## alpha-quartz silicon(IV) oxide [P3<sub>2</sub>21], Fe<sub>Si</sub>, charge -1, spin 5/2, about C2 symmetry, nucleus: O with 2 Si at 1.60 to 1.62 Å, 4.34 Å from the atom with the most spin, mean of 2 alike
hybrid DFT (HSE06) results
isotropic ¹⁷O HFCC: -0.88 MHz
anisotropic ¹⁷O hyperfine coupling constant b (A∥ = a + 2b): -0.20 MHz
¹⁷O C<sub>Q</sub>: -5.24 MHz
quadrupole asymmetry parameter: 0.23
integrated spin magnetization in the atom's Voronoi volume: 0.003 electrons
p contribution to the site's PAW-sphere spin magnetisation: 0.002 electrons

## monoclinic hafnium(IV) oxide [P2<sub>1</sub>/c], Cu<sub>Hf</sub>, charge -2, spin 1/2, about C1 symmetry, nucleus: O with 1 Cu at 2.11 Å and 3 Hf at 2.12 to 2.22 Å, 2.11 Å from the atom with the most spin
DD-PBE0 on HSE06 geometries results
isotropic ¹⁷O HFCC: -40.2 MHz
anisotropic ¹⁷O hyperfine coupling constant b (A∥ = a + 2b): -12.0 MHz
¹⁷O C<sub>Q</sub>: -1.45 MHz
integrated spin magnetization in the atom's Voronoi volume: 0.066 electrons

## alpha-aluminum(III) oxide [R-3c], C<sub>O</sub>, charge -1, spin 1/2, about C2 symmetry, nucleus: O with 4 Al at 1.84 to 1.99 Å, 2.79 Å from the atom with the most spin, mean of 2 alike
hybrid DFT (HSE06) results
isotropic ¹⁷O HFCC: -3.54 MHz
anisotropic ¹⁷O hyperfine coupling constant b (A∥ = a + 2b): -1.79 MHz
¹⁷O C<sub>Q</sub>: 2.97 MHz
quadrupole asymmetry parameter: 0.43
integrated spin magnetization in the atom's Voronoi volume: 0.011 electrons
p contribution to the site's PAW-sphere spin magnetisation: 0.007 electrons